r2SCAN+rVV10 predicts that one C atom on substrate-free graphene with a hexagonal six-vacancy cluster and N_C substitutions at its 6 rim sites (remark: r2SCAN+rVV10 missed the one such barrier measured; the atom falls into the opening, which then holds it; changing places with one of the sheet's atoms may be far easier) has a barrier to pass through the sheet from where it lands of 0.00 eV.

HSE06-D3(BJ)//r2SCAN+rVV10 predicts that the reaction In* + BF3(g) → [1 B in In's place]* + InF3(g) at a top In atom (originally bonded to 5 O) on clean In$_2$O$_3$(111) surface of the bixbyite phase (1.78 nm² supercell) (remark: not checked against measurements) has a reaction energy of the conversion of 3.81 eV.

r2SCAN gives Hf on Y's site next to N on O's site in cubic Y2O3 (Ia-3) (charge +1, C1 symmetry, local vibrational mode: the only one, mainly a stretch of Hf-N) (remark: its lab check passed, but had no case like this; may lie within the host's longitudinal optical band) an isotope shift of the harmonic wavenumber (¹⁵N in place of ¹⁴N at the defect's N) of -7.9 cm-1.

harmonic transition-state theory on optB88-vdW//rev-vdW-DF2 gives the reaction HCl* + O* → OH* + Cl* on Al-terminated θ-CuAl2(001) (remark: the same calculation in rev-vdW-DF2 missed its lab check on barriers; no saddle, as the path falls straight to the products) a log10 of the forward rate constant in s⁻¹ (200 °C, per site at unit coverages) of 12.7, a log10 of the forward rate constant in s⁻¹ (300 °C, per site at unit coverages) of 12.6 and a log10 of the forward rate constant in s⁻¹ (400 °C, per site at unit coverages) of 12.5.